Crystal, Case, Method, Result
aqueous [Au(C2O4)(H2O)]⁻, "linear, singlet, ligand bound by 1 carboxyl O; ligand, in any protonation state: oxalate", ωB97M-V/SMD//B3LYP-D4 with 12 explicit outer waters, total intrinsic atomic orbital charge on the outer waters -0.10 e
an adlayer of N(CH3)3 on Ir(111), 1.03 nm² cell, r2SCAN+rVV10//rev-vdW-DF2, mean adsorption energy per adsorbate (negative if bound) (1.0 per nm²) -1.71 eV; mean adsorption energy per adsorbate (negative if bound) (1.9 per nm²) -1.46 eV; mean adsorption energy per adsorbate (negative if bound) (2.9 per nm²) -1.23 eV; mean adsorption energy per adsorbate (negative if bound) (3.9 per nm²) -1.04 eV